MgZnAl4Se8 (space group F-43m) / DFT-r2SCAN (remark: doubtful: it includes the strain energy of another functional's geometry) / energy relative to the composition-weighted average of ZnAl₂Se₄ and MgAl₂Se₄ in their Fd3̄m forms: 1.930 meV atom⁻¹